NbMoHfTiO8 (space group P2) by LAK (remark: doubtful: it includes the strain energy of another functional's geometry) -> energy of mixing from NbMoTi2O8 and NbMoHf2O8 in the C222 structure 0.997 meV/atom